DFT results

Within HSE06 on r2SCAN+rVV10 geometries, layered hexagonal phase of AlN containing zinc at 8.33% and titanium at 8.33% of the cation sites, constrained to stay flat (clamped to the wurtzite phase's (0001) plane at +1% biaxial strain, one quasi-random Al40Zn4Ti4N48 cell) (remark: not checked against measurements) is found to have a highest filled level relative to the wurtzite film's (aligned at the anions) of 0.84 eV and a lowest empty level relative to the wurtzite film's (aligned at the anions) of 0.22 eV.
Within rev-vdW-DF2, the band of the Al-C stretch of CH3 bonded to Al (mixed with the skeletal bend at Al bonded to two C and two O; rock of CH3 bonded to Al; one mode per cell) at the reacting site after the step O-H* + AlMe3 → O-AlMe2* + CH4 on OH-covered monoclinic HfO₂(-111) (2.3 terminal OH nm⁻², 2.3 bridging OH nm⁻²) (1.3 nm² cell) (remark: not checked against measurements; the product may have lower forms) is found to have an infrared intensity (per cell, field normal to the surface) of 0.2 km/mol.
Within r²SCAN, O solute at the Σ5(210)[001] STGB in fcc Au (one solute atom per 0.76 nm²) (remark: not checked against measurements) is found to have a free-surface segregation energy from an interstitial site in bulk Au (negative if bound) (solute at its most stable site on either fracture surface) of -1.34 eV.
Within r2SCAN ΔSCF on r2SCAN+rVV10 geometries, a C atom (bonded to O and Co; C-O 1.14 Å, C-Co 1.78 Å; one of 3 alike) of intact adsorbed dicobalt hexacarbonyl tert-butylacetylene on clean α-Al₂O₃(0001) surface (coverage 0.73 per nm²) (remark: not checked against measurements; a bond of the surface opens; less sure, as electrons probably drifted into a level that the hole pulls down) is found to have a core-level C 1s binding-energy shift (relative to C bonded to O and Co in gaseous CCTBA, a mean over 6 such atoms) of -0.08 eV and a final-state (screening) part of the C 1s shift (relative to C bonded to O and Co in gaseous CCTBA, a mean over 6 such atoms) of -0.89 eV.
Within ωB97M-V/SMD//B3LYP-D4, the aqueous cleavage of the Si-O bond of Si(OH)F2-OSiH3 (a cluster model of SiO2) by acid hydrolysis with H3O⁺ (4 further explicit waters, etchant at 1 mol/L, associative path) (remark: this method missed its lab check; probably too high, as the hydronium must stay beside the bond) is found to have an electronic energy of the reactant complex relative to the separated reactants of -33.8 kJ/mol, an electronic energy of the first transition state relative to the separated reactants (Si-O forms) of -15.7 kJ/mol, an electronic energy of the first intermediate relative to the separated reactants (adduct) of -34.0 kJ/mol, an electronic energy of the second transition state relative to the separated reactants (H transfer) of -9.7 kJ/mol, an electronic energy of the second intermediate relative to the separated reactants (adduct) of -18.3 kJ/mol and an electronic energy of the third transition state relative to the separated reactants (H transfer) of -8.0 kJ/mol.
Within r2SCAN+rVV10, layered hexagonal phase of AlN containing magnesium at 25% and tungsten at 8.33% of the cation sites, constrained to stay flat (stress-free, one quasi-random Al32Mg12W4N48 cell) (remark: not checked against measurements) is found to have a lattice constant a of 3.394 Å and a lattice constant c of 4.204 Å.
the reactant complex of the gas-phase protolysis TaH3Cp2 + HI → TaH3CpI + CpH (singlet) was studied in PBE0-D3(BJ)//ωB97X-D3(BJ) (remark: not checked against measurements), where its enthalpy at 298 K relative to the separated reactants equals -35.7 kJ/mol.
Within ωB97M-V//r2SCAN+rVV10, the reaction N-H* + Cu(acac)2 → N-Cu(acac)* + Hacac (first ligand exchange) on β-Si₃N₄(0001) with 6.0 surface NH₂ and 6.0 surface NH species per square nanometre (1.50 nm² cell) (remark: not checked against measurements) is found to have an adsorption energy before reaction (negative if bound) of -1.19 eV, a reaction energy (from the separated reactants to the separated products) of 0.53 eV, a reaction energy (from the separated reactants to the separated products, at the best site found) of 0.01 eV, a reaction energy (from the separated reactants to the adsorbed products, before desorption) of -0.23 eV and a desorption energy of the gaseous product of 0.76 eV.